When LaCu2P2 in I4/mmm is calculated with PET-OMat-S (machine-learned potential), the frequency of the lowest Γ-point optical mode (negative values denote imaginary frequencies) is 95.50 cm⁻¹.